Task: estimate the TASK result for anosovite-type Ta3N5 (based on the r2SCAN crystal structure).
Answer: calculated E_g (direct) 2.22 eV